Computed values

| Crystal | Symmetry | Case | Functional | Electron affinity (EA) [eV] |
|---|---|---|---|---|
| NaSnBr3 (sodium tin tribromide) | - | Cl incorporated on the Br sublattice (ClBr) (next to 3 Na and 3 Sn) in a sheet, 1 out of 12 | HISS+SOC | 3.77 |
| SbScSr | P4/nmm | (1 0 0) surface, slab thickness = 4.5 Å | DFT (PBEsol) | 2.90 |